Simulation summary

FePt2Be (P4/mmm, No. 123) | r²SCAN | K0 223 GPa